DFT results

Compound & Space group & Case & Theory & Remark & Result \\
\hline
CaV$_2$O$_6$ & C2/m & Va$_{\mathrm{O}}$[0] defect (site 2 of 3), 27-atom supercell, elemental reference states & DFT-PBEsol & - & defect formation enthalpy ΔH$_f$ 4.8 eV \\
CoNiGeSi (1 1 0) surface & Pmm2 & d$_{slab}$ = 4.4 Å & DFT-r2SCAN & doubtful: it includes the strain energy of another functional's geometry & surface energy 1.1 J/m^2 \\
osbornite (TiN) & - & - & PET-OMat-S (machine-learned potential) & - & maximum phonon frequency at Γ (simulation cell) 529.9 cm^-1 \\
γ-MoC & P-6m2 & Mn substituting for Mo, 1 in 18 & DFT-PBEsol & - & cell length a 2.882 Å; c lattice constant 2.794 Å; ⟨d⟩ from the doped site to its 6 NNs 2.127 Å; relative change in mean atomic volume -1.152 % \\